DFT results

Task: estimate the ωB97X-D3(BJ) result for the gas-phase reaction Ru(C2H5)Cp(CO)2 + Si(O)(OSiH3)3 → Ru(C2H4)Cp(CO)2 + Si(OH)(OSiH3)3 (second reactant: a molecular model of a non-bridging oxygen, which is an Si-O radical; surface modeled: silica).
Answer: Hirshfeld charge q(Ru) in the first product 0.32 e, length of the newly formed O–H bond in the second product 0.96 Å, Mayer bond order (MBO) of the newly formed O–H bond in the second product 0.93 and partial atomic charge (Hirshfeld) of the reaction-center O in product 2 -0.31 e

Task: estimate the ωB97X-D3(BJ) result for the gas-phase abstraction Ru(cymene)(chd) + OH → Ru(cyclo[C(C(CH3)2)CHCHC(CH3)CHCH])(chd) + H2O (chd: 1,3-cyclohexadiene, cymene: p-cymene).
Answer: Hirshfeld charge q(Ru) in the first product 0.33 e, length of the newly formed O–H bond in the second product 0.96 Å, Mayer bond order (MBO) of the newly formed O–H bond in the second product 1.00 and Hirshfeld charge on O in the second product -0.33 e

Task: estimate the ωB97X-D3(BJ) result for the gas-phase abstraction Ru(C6H6)(chd) + Cl → Ru(cyclo[CH2CHCHCHCHCH])(C6H6) + HCl (chd: 1,3-cyclohexadiene).
Answer: Hirshfeld charge q(Ru) in the first product 0.29 e, length of the newly formed Cl–H bond in the second product 1.28 Å, Mayer bond order (MBO) of the newly formed Cl–H bond in the second product 0.99 and Hirshfeld charge on Cl in the second product -0.13 e

Task: estimate the ωB97X-D3(BJ) result for the gas-phase abstraction Ru(chd)(CO)3 + H → Ru(cyclo[CH2CHCHCHCHCH])(CO)3 + H2 (chd: 1,3-cyclohexadiene).
Answer: Hirshfeld charge q(Ru) in the first product 0.27 e, length of the hydrogen–hydrogen bond formed in the second reaction product 0.76 Å and Mayer bond order of the new H-H bond in the second product 1.00

Task: estimate the ωB97X-D3(BJ) result for the gas-phase reaction Ru(C6H6)(chd) + Si(O)(OSiH3)3 → Ru(cyclo[CH2CHCHCHCHCH])(C6H6) + Si(OH)(OSiH3)3 (second reactant: a molecular model of a non-bridging oxygen, which is an Si-O radical; surface modeled: silica; chd: 1,3-cyclohexadiene).
Answer: Hirshfeld charge q(Ru) in the first product 0.29 e, length of the newly formed O–H bond in the second product 0.96 Å, Mayer bond order (MBO) of the newly formed O–H bond in the second product 0.93 and partial atomic charge (Hirshfeld) of the reaction-center O in product 2 -0.31 e

Task: estimate the ωB97X-D3(BJ) result for the gas-phase abstraction Ru(C6H6)(chd) + NH2 → Ru(cyclo[CH2CHCHCHCHCH])(C6H6) + NH3 (chd: 1,3-cyclohexadiene).
Answer: Hirshfeld charge q(Ru) in the first product 0.29 e, length of the newly formed N–H bond in the second product 1.01 Å, Mayer bond order (MBO) of the newly formed N–H bond in the second product 1.00 and Hirshfeld charge on N in the second product -0.33 e

Q: What does ωB97X-D3(BJ) give for the gas-phase abstraction Ru(CH2CHCHCH2)(PhEt) + H → Ru(cyclo[C(CHCH3)CHCHCHCHCH])(CH2CHCHCH2) + H2 (PhEt: ethylbenzene)?
A: The Hirshfeld charge q(Ru) in the first product is 0.33 e, the length of the hydrogen–hydrogen bond formed in the second reaction product is 0.76 Å and the Mayer bond order of the new H-H bond in the second product is 1.00.

Task: estimate the ωB97X-D3(BJ) result for the gas-phase abstraction Ru(C6H6)(chd) + OH → Ru(cyclo[CH2CHCHCHCHCH])(C6H6) + H2O (chd: 1,3-cyclohexadiene).
Answer: Hirshfeld charge q(Ru) in the first product 0.29 e, length of the newly formed O–H bond in the second product 0.96 Å, Mayer bond order (MBO) of the newly formed O–H bond in the second product 1.00 and Hirshfeld charge on O in the second product -0.33 e

Q: What does ωB97X-D3(BJ) give for the gas-phase abstraction Ru(CH2CHCHCH2)(PhEt) + H → Ru(cyclo[C(CH2CH2)CHCHCHCHCH])(CH2CHCHCH2) + H2 (PhEt: ethylbenzene)?
A: The Hirshfeld charge q(Ru) in the first product is 0.32 e, the length of the hydrogen–hydrogen bond formed in the second reaction product is 0.76 Å and the Mayer bond order of the new H-H bond in the second product is 1.00.

Task: estimate the ωB97X-D3(BJ) result for the gas-phase abstraction Ru(dmpd)2 + CH3 → Ru(CH3C(CH2)CHC(CH2)CH2)(dmpd) + CH4 (dmpd: 2,4-dimethylpentadienyl).
Answer: Hirshfeld charge q(Ru) in the first product 0.44 e, length of the newly formed C–H bond in the second product 1.10 Å, Mayer bond order (MBO) of the newly formed C–H bond in the second product 1.00 and Hirshfeld charge on C in the second product -0.17 e